[r2SCAN+rVV10] hydrogenated amorphous silicon, with 10% H (modelled as H12Si108), reaction Si-H + H2S → Si-SH + H2 of one molecule with one Si-H bond, at one 1.49 Å bond picked as typical, with the attacked Si bonded to 1 H and 3 Si, and the leaving H to 1 Si, with the molecule beside it, before it reacts (remark: a learned potential made the glass; other bonds change too): distance of the departing hydrogen atom from the attacked silicon atom = 1.51 Å, Si(attacked)–S(molecule) distance = 3.14 Å, distance between the S of the molecule and the transferred H = 1.36 Å, distance d between the departing hydrogen and the hydrogen being transferred = 1.48 Å